{"compound": "NiCo6Ag", "space_group": "P4/mmm", "system": "at 9 GPa", "method": "DFT-HSE06", "total magnetic moment per atom [μ_B/atom]": 1.6}
{"compound": "PdF2-type cobalt difluoride", "system": "spins tetrahedral", "method": "DFT (LDA)", "total magnetic moment per atom [μ_B/atom]": 0.0}
{"compound": "Eu4MgIn3", "space_group": "R-3m", "system": "on the lattice of Ca4MgIn3", "method": "DFT-PBEsol", "total magnetic moment per atom [μ_B/atom]": 3.5}
{"compound": "MnAu2Sn", "space_group": "Fm-3m", "system": "+1.5% uniaxial strain along [111]", "method": "MS1", "total magnetic moment per atom [μ_B/atom]": 1.1}
{"compound": "FeCoPd6", "space_group": "P4/mmm", "system": "-0.75% biaxial strain in the (001) plane", "method": "rVV10", "total magnetic moment per atom [μ_B/atom]": 0.9}
{"compound": "Mn4Pt5Ni", "space_group": "P4/mmm", "system": "at 1.5 GPa", "method": "DFT (LDA)", "remark": "doubtful", "total magnetic moment per atom [μ_B/atom]": 1.6}
{"compound": "Pr2Zr2O5S2", "space_group": "I4/mmm", "system": "at 7.5 GPa", "method": "DFT-PBEsol", "total magnetic moment per atom [μ_B/atom]": 0.4}
{"compound": "TaRuCoAl", "space_group": "Pmmm", "method": "SOGGA", "total magnetic moment per atom [μ_B/atom]": 0.2}
{"compound": "ordered MnSe0.5Te0.5", "space_group": "Pmmn", "system": "+3% biaxial strain in the (001) plane, other dimensions held", "method": "DFT-HSE06", "remark": "not the ground state", "total magnetic moment per atom [μ_B/atom]": 2.5}
{"compound": "Ba3Mn2O3S4", "space_group": "P6_3", "method": "DFT-HSE06", "total magnetic moment per atom [μ_B/atom]": 0.5}
{"compound": "RbCrSe2O8", "space_group": "P-3", "system": "on the lattice of RbCrS2O8", "method": "LC-ωPBE", "total magnetic moment per atom [μ_B/atom]": 0.2}
{"compound": "CoNi", "space_group": "R-3m", "method": "DFT-PBEsol", "total magnetic moment per atom [μ_B/atom]": 1.1, "experimental value": "Co0.5Ni0.5 (alloy, fcc, Fm-3m): saturation moment per atom = 1.173 μB (298 K)"}
{"compound": "MgCo6GaC2", "space_group": "Fm-3m", "method": "DFT-r2SCAN", "total magnetic moment per atom [μ_B/atom]": 0.5}
{"compound": "Pd2Ni13", "space_group": "P-1", "method": "DFT-PBEsol", "total magnetic moment per atom [μ_B/atom]": 0.6}
{"compound": "Ce2PdIn8", "space_group": "P4/mmm", "system": "+3% uniaxial strain along [100]", "method": "mTASK", "total magnetic moment per atom [μ_B/atom]": 0.2}
{"compound": "Fe2CoPt2Ni3", "space_group": "Pmmm", "system": "-0.75% uniaxial strain along [100]", "method": "DFT-PBEsol", "total magnetic moment per atom [μ_B/atom]": 1.3}